{"formula": "low-density amorphous InGaZnO₄ (5.53 g/cm³)", "case": "Ga atom (bonded to 4 O at 1.80 to 1.95 Å), defect-free, quenched sample 1", "xc": "HSE06 on r2SCAN geometries", "remark": "such values missed their lab check; a learned potential made the glass", "nuclear quadrupole coupling constant C_Q of ⁷¹Ga [MHz]": 26.3}
{"formula": "amorphous mixed oxide of indium, gallium and zinc in the atomic proportions 1:2:1", "case": "Ga atom (neighbours O at 1.82, 1.85, 1.89 and 2.02 Å; nearest metal Ga at 2.80 Å; 2.25 Å from the defect) at an O vacancy (charge +2; the missing O was bonded to 2 Ga and 1 Zn; nearest metals Zn at 2.2 Å, Ga at 2.3 Å, Ga at 2.6 Å, Zn at 3.3 Å and Zn at 3.5 Å)", "xc": "HSE06 on r2SCAN geometries", "remark": "such values missed their lab check; a learned potential made the glass", "nuclear quadrupole coupling constant C_Q of ⁷¹Ga [MHz]": 53.1, "EFG tensor asymmetry": 0.38}
{"formula": "Ga₂O₃ in the amorphous phase", "case": "Ga atom (bonded to 6 O; 3.98 Å from the defect) at interstitial H (charge -1; as H on metal; nearest metals Ga at 1.6 Å, Ga at 1.7 Å, Ga at 2.5 Å, Ga at 2.6 Å and Ga at 3.2 Å)", "xc": "LAK on r2SCAN geometries", "remark": "such values missed their lab check; a learned potential made the glass; usually not the lowest form at this charge; the sign means little, as η is near 1", "nuclear quadrupole coupling constant C_Q of ⁷¹Ga [MHz]": -9.8}
{"formula": "In-Ga-O in the amorphous phase (In:Ga at. ratio 2:1)", "case": "Ga atom (bonded to 4 O; 3.44 Å from the defect) at an O vacancy (charge +2; the missing O was bonded to 3 In and 1 Ga; nearest metals In at 2.1 Å, Ga at 2.1 Å, In at 2.4 Å, In at 2.7 Å and Ga at 3.1 Å)", "xc": "LAK on r2SCAN geometries", "remark": "such values missed their lab check; a learned potential made the glass", "nuclear quadrupole coupling constant C_Q of ⁷¹Ga [MHz]": 28.1}
{"formula": "amorphous mixed oxide of indium, gallium and zinc in the atomic proportions 4:2:3", "case": "Ga atom (bonded to 5 O; to 4 O without the defect; 3.95 Å from the defect) at an O vacancy holding two H (charge +2; as one H on metal and a hydroxyl; the missing O was bonded to 1 In, 1 Ga and 2 Zn; nearest metals Ga at 1.8 Å, Zn at 2.1 Å, In at 2.5 Å, Zn at 2.9 Å and Zn at 3.5 Å)", "xc": "DFT-r2SCAN", "remark": "such values missed their lab check; a learned potential made the glass", "nuclear quadrupole coupling constant C_Q of ⁷¹Ga [MHz]": -16.5, "EFG tensor asymmetry": 0.55}
{"formula": "Ga-Zn-O in the amorphous phase (Ga:Zn at. ratio 5:1)", "case": "Ga atom (bonded to 4 O; 3.44 Å from the defect) at interstitial H (charge +1; as a hydroxyl; nearest metals Ga at 2.3 Å, Ga at 2.4 Å, Ga at 2.5 Å, Ga at 2.5 Å and Ga at 3.1 Å)", "xc": "DFT-r2SCAN", "remark": "such values missed their lab check; a learned potential made the glass", "nuclear quadrupole coupling constant C_Q of ⁷¹Ga [MHz]": -14.9, "EFG tensor asymmetry": 0.63}